Simulation summary

compound, space group, system, functional, remark, electron affinity χ [eV]
Hg3S2Se, "P3m1, #156", "(11-20) slab, 6.3 Å thick", HSE06, -, 4.40
silicon(IV) selenide (SiSe2), "P-4m2, #115", "2D sheet, 1-layer", r²SCAN+D3(BJ), -, 3.60
CaBi2O6, P-31m, "(11-20) surface, 11.1 Å film", HSE06, -, 5.93
AgH3NBr, "P2_1/m, #11", "(0 1 0) slab, 5.9 Å thick", HSE06, -, 2.18
Pb2SnS3, "Pmmn, #59", "(0 1 0) slab, 6.2 Å thick", PBEsol, -, 3.66
WMoS2Se2, "C2/m, #12", "2D sheet, 2 monolayers", vdW-DF3-opt2, -, 4.61
BaYAgSe3, "Cmcm, #63", "(1 1 0) slab, 8.1 Å thick", HSE12s, -, 2.60
Al2NP, Cm, "(010) surface, 3.5 Å film", LDA, -, 3.27
InGaSSe, "Pmn2_1, #31", "(1 0 0) slab, 11.7 Å thick", HSE06, -, 4.24
HfPtS3Se, -, 2D sheet, LDA, doubtful, 5.43
In2TeS4, I4/m, "(100) surface, 7.3 Å film", WC, -, 3.99
Ba5Bi2O2, C2/m, "(010) surface, 11.1 Å film", PBEsol, -, 2.15
Ba2PdSe, "R-3m, #166", "(11-20) slab, 4.6 Å thick", PBEsol, -, 2.21
PbSnS2, "C2/m, #12", "(0 1 0) slab, 4.1 Å thick", PBEsol, -, 3.31
Ba7Sb4O, "C2/m, #12", "(0 1 0) slab, 8.5 Å thick", HISS+SOC, -, 2.24
ZrSnS4, "P2_1, #4", "(1 0 0) slab, 18.7 Å thick", HSE06, -, 5.67
TaO2I, Cmcm, "sheet, 2 layers", HSE12s, -, 4.66
VAlO3, "P2_1/m, #11", "(1 1 0) slab, 10.4 Å thick", r²SCAN+D3(BJ)-ATM, not the ground state, 4.01
BeCd2SeTe2, "Imm2, #44", "(0 1 0) slab, 8.5 Å thick", r2SCAN, -, 3.61
KNaC2, Pnma, "(010) surface, 5.4 Å film", PBEsol, -, 0.91
zinc orthosilicate (Zn2SiO4), "I-42m, #121", "(1 0 0) slab, 9.4 Å thick", PBEsol, -, 5.31
Hf2ZrS4Se2, -, 2D sheet, TM, -, 5.06
β-diarsenic tritelluride, -, "2D sheet, 3 monolayers", HSE06+D3, -, 4.25
aragonite calcium carbonate, -, "(0 0 1) slab, 15.9 Å thick", MS-PBEl, -, 0.64